crystal; system; functional; remark; result
polar orthorhombic (Pca21) HfO2 with Lu on 6.25% of the cation sites and compensating vacancies on 1.56% of the O sites; (001) film at +2% biaxial strain, one quasi-random Hf30Lu2O63 cell, single domain, axis 1 the long one and 3 along the polarization as counted from fluorite; r2SCAN+rVV10; not checked against measurements; "elastic constant C11 273 GPa; elastic constant C22 373 GPa; elastic constant C33 361 GPa; elastic constant C23 111 GPa; elastic constant C13 78 GPa; elastic constant C12 86 GPa"
wurtzite ZnO with Li on 16.7% of the cation sites and Ga on 16.7% of the cation sites; stress-free, one quasi-random Zn32Li8Ga8O48 cell, single domain; GGA-PBEsol; not checked against measurements; "elastic constant C11 172 GPa; elastic constant C12 94 GPa; elastic constant C13 82 GPa; elastic constant C33 174 GPa; elastic constant C44 37 GPa"
wurtzite GaN co-doped with Be (25% of cation sites) and Ge (25% of cation sites); unstressed single-domain crystal, disorder represented by a single Ga24Be12Ge12N48 quasirandom cell; LDA; not checked against measurements; "elastic constant C11 375 GPa; elastic constant C12 125 GPa; elastic constant C13 92 GPa; elastic constant C33 417 GPa; elastic constant C44 105 GPa"
AlN:As (wurtzite, 2.08% of anion sites substituted); single-domain configuration, supercell of Al48N47As, σij = 0 for all components; HSE; not checked against measurements; "elastic constant C11 393 GPa; elastic constant C12 138 GPa; elastic constant C13 107 GPa; elastic constant C33 369 GPa; elastic constant C44 118 GPa"
Ga-substituted polar orthorhombic Hf0.25Zr0.75O2 with Ga on 6.25% of cation sites and 1.56% of the O sites vacant to compensate it; at zero stress, single quasirandom Zr23Hf7Ga2O63 supercell without domain walls, tensor axes: 1 long axis, 3 along P (P = 0 in fluorite); HSE; not checked against measurements; "elastic constant C11 302 GPa; elastic constant C22 392 GPa; elastic constant C33 400 GPa; elastic constant C23 131 GPa; elastic constant C13 89 GPa; elastic constant C12 117 GPa"
Ho-substituted polar orthorhombic HfO2 with Ho on 12.5% of cation sites and 3.12% of the O sites vacant to compensate it; at zero stress, single quasirandom Hf28Ho4O62 supercell without domain walls, tensor axes: 1 long axis, 3 along P (P = 0 in fluorite); GGA-PBEsol; not checked against measurements; "elastic constant C11 329 GPa; elastic constant C22 371 GPa; elastic constant C33 374 GPa; elastic constant C23 130 GPa; elastic constant C13 113 GPa; elastic constant C12 144 GPa"
Ca,W-codoped polar orthorhombic Hf0.5Zr0.5O2 (Pca2₁) with 3.12% Ca and 3.12% W on the cation sites; at zero stress, single quasirandom Hf15Zr15CaWO64 supercell without domain walls, tensor axes: 1 long axis, 3 along P (P = 0 in fluorite); LDA; not checked against measurements; "elastic constant C11 394 GPa; elastic constant C22 393 GPa; elastic constant C33 373 GPa; elastic constant C23 133 GPa; elastic constant C13 125 GPa; elastic constant C12 160 GPa"
wurtzite Zn0.67Mg0.33O with Na on 8.33% of the cation sites and compensating vacancies on 4.17% of the O sites; stress-free, one quasi-random Zn28Mg16Na4O46 cell, single domain; HSE; not checked against measurements; "elastic constant C11 170 GPa; elastic constant C12 93 GPa; elastic constant C13 81 GPa; elastic constant C33 158 GPa; elastic constant C44 40 GPa"
polar orthorhombic (Pca21) ZrO2 with Y on 3.12% of the cation sites and H on 1.56% of the anion sites; at zero stress, single quasirandom Zr31YO63H supercell without domain walls, tensor axes: 1 long axis, 3 along P (P = 0 in fluorite); GGA-PBEsol; not checked against measurements; "elastic constant C11 359 GPa; elastic constant C22 371 GPa; elastic constant C33 360 GPa; elastic constant C23 125 GPa; elastic constant C13 112 GPa; elastic constant C12 144 GPa"
Sr,W-codoped polar orthorhombic Hf0.5Zr0.5O2 (Pca2₁) with 3.12% Sr and 3.12% W on the cation sites; at zero stress, single quasirandom Hf15Zr15SrWO64 supercell without domain walls, tensor axes: 1 long axis, 3 along P (P = 0 in fluorite); HSE; not checked against measurements; "elastic constant C11 286 GPa; elastic constant C22 387 GPa; elastic constant C33 376 GPa; elastic constant C23 123 GPa; elastic constant C13 77 GPa; elastic constant C12 110 GPa"
Mg-doped, O-deficient Pca2_1 Hf0.5Zr0.5O2 with Mg on 3.12% of cation sites and O vacancies on 1.56% (charge-compensating) plus 1.56% (uncompensated) of the O sites; at zero stress, single quasirandom Zr16Hf15MgO62 supercell without domain walls, tensor axes: 1 long axis, 3 along P (P = 0 in fluorite); LDA; not checked against measurements; "elastic constant C11 388 GPa; elastic constant C22 394 GPa; elastic constant C33 383 GPa; elastic constant C23 134 GPa; elastic constant C13 128 GPa; elastic constant C12 159 GPa"
calcium-doped wurtzite ZnO (25% of cation sites); (0001)-oriented film at +3% biaxial strain, single Zn36Ca12O48 special quasirandom structure, monodomain; r2SCAN+rVV10; not checked against measurements; "elastic constant C11 169 GPa; elastic constant C12 109 GPa; elastic constant C13 94 GPa; elastic constant C33 116 GPa; elastic constant C44 45 GPa"
polar orthorhombic (Pca21) Hf0.5Zr0.5O2 with Y on 6.25% of the cation sites and H on 3.12% of the anion sites; at zero stress, single quasirandom Hf15Zr15Y2O62H2 supercell without domain walls, tensor axes: 1 long axis, 3 along P (P = 0 in fluorite); r2SCAN+rVV10; not checked against measurements; "elastic constant C11 377 GPa; elastic constant C22 390 GPa; elastic constant C33 381 GPa; elastic constant C23 128 GPa; elastic constant C13 114 GPa; elastic constant C12 148 GPa"
polar orthorhombic (Pca21) Hf0.5Zr0.5O2 with Al on 3.12% of the cation sites and H on 1.56% of the anion sites; stress-free, one quasi-random Zr16Hf15AlO63H cell, single domain, axis 1 the long one and 3 along the polarization as counted from fluorite; HSE; not checked against measurements; "elastic constant C11 350 GPa; elastic constant C22 403 GPa; elastic constant C33 394 GPa; elastic constant C23 129 GPa; elastic constant C13 100 GPa; elastic constant C12 133 GPa"
cadmium-doped wurtzite ZnO (8.33% of cation sites); (0001)-oriented film at -2% biaxial strain, single Zn44Cd4O48 special quasirandom structure, monodomain; LDA; not checked against measurements; "elastic constant C11 212 GPa; elastic constant C12 142 GPa; elastic constant C13 133 GPa; elastic constant C33 268 GPa; elastic constant C44 31 GPa"
Ca-substituted polar orthorhombic Hf0.25Zr0.75O2 with Ca on 6.25% of cation sites and 3.12% of the O sites vacant to compensate it; at zero stress, single quasirandom Zr23Hf7Ca2O62 supercell without domain walls, tensor axes: 1 long axis, 3 along P (P = 0 in fluorite); r²SCAN; not checked against measurements; "elastic constant C11 333 GPa; elastic constant C22 362 GPa; elastic constant C33 369 GPa; elastic constant C23 124 GPa; elastic constant C13 107 GPa; elastic constant C12 134 GPa"
wurtzite GaN co-doped with Ca (8.33% of cation sites) and Ti (8.33% of cation sites); (0001)-oriented film at 0% biaxial strain, single Ga40Ca4Ti4N48 special quasirandom structure, monodomain; r2SCAN+rVV10; not checked against measurements; "elastic constant C11 305 GPa; elastic constant C12 135 GPa; elastic constant C13 108 GPa; elastic constant C33 307 GPa; elastic constant C44 80 GPa"
wurtzite GaN with Be on 8.33% of the cation sites and Hf on 8.33% of the cation sites; stress-free, one quasi-random Ga40Be4Hf4N48 cell, single domain; HSE; not checked against measurements; "elastic constant C11 339 GPa; elastic constant C12 131 GPa; elastic constant C13 107 GPa; elastic constant C33 345 GPa; elastic constant C44 92 GPa"
polar orthorhombic (Pca21) Hf0.5Zr0.5O2 with N on 3.12% of the anion sites and compensating vacancies on 1.56% of the O sites; (001) thin film under -2% epitaxial strain, equal biaxial, one Hf16Zr16O61N2 SQS supercell, single-domain, Cartesian 1 along the longest lattice vector of the polar cell, 3 along +P with fluorite as the zero of polarization; LDA; not checked against measurements; "elastic constant C11 465 GPa; elastic constant C22 411 GPa; elastic constant C33 438 GPa; elastic constant C23 162 GPa; elastic constant C13 157 GPa; elastic constant C12 216 GPa"
Tm-substituted polar orthorhombic ZrO2 with Tm on 6.25% of cation sites and 1.56% of the O sites vacant to compensate it; at zero stress, single quasirandom Zr30Tm2O63 supercell without domain walls, tensor axes: 1 long axis, 3 along P (P = 0 in fluorite); r2SCAN+rVV10; not checked against measurements; "elastic constant C11 360 GPa; elastic constant C22 376 GPa; elastic constant C33 371 GPa; elastic constant C23 126 GPa; elastic constant C13 113 GPa; elastic constant C12 146 GPa"
polar orthorhombic (Pca21) ZrO2 with Sn on 6.25% of the cation sites; (111) film at +2% biaxial strain, one quasi-random Zr30Sn2O64 cell, single domain, axis 1 the long one and 3 along the polarization as counted from fluorite; GGA-PBEsol; not checked against measurements; "elastic constant C11 246 GPa; elastic constant C22 345 GPa; elastic constant C33 345 GPa; elastic constant C23 106 GPa; elastic constant C13 60 GPa; elastic constant C12 85 GPa"
Ca,Ta-codoped polar orthorhombic Hf0.5Zr0.5O2 (Pca2₁) with 6.25% Ca and 12.5% Ta on the cation sites; at zero stress, single quasirandom Hf13Zr13Ta4Ca2O64 supercell without domain walls, tensor axes: 1 long axis, 3 along P (P = 0 in fluorite); GGA-PBEsol; not checked against measurements; "elastic constant C11 351 GPa; elastic constant C22 366 GPa; elastic constant C33 352 GPa; elastic constant C23 124 GPa; elastic constant C13 108 GPa; elastic constant C12 139 GPa"
polar orthorhombic (Pca21) HfO2 with Y on 6.25% of the cation sites and H on 3.12% of the anion sites; at zero stress, single quasirandom Hf30Y2O62H2 supercell without domain walls, tensor axes: 1 long axis, 3 along P (P = 0 in fluorite); LDA; not checked against measurements; "elastic constant C11 409 GPa; elastic constant C22 404 GPa; elastic constant C33 391 GPa; elastic constant C23 138 GPa; elastic constant C13 132 GPa; elastic constant C12 167 GPa"
Ge,Ti-codoped polar orthorhombic ZrO2 (Pca2₁) with 6.25% Ge and 6.25% Ti on the cation sites; at zero stress, single quasirandom Zr28Ge2Ti2O64 supercell without domain walls, tensor axes: 1 long axis, 3 along P (P = 0 in fluorite); r²SCAN; "not checked against measurements; the polar phase is strongly distorted"; "elastic constant C11 235 GPa; elastic constant C22 377 GPa; elastic constant C33 366 GPa; elastic constant C23 139 GPa; elastic constant C13 66 GPa; elastic constant C12 114 GPa"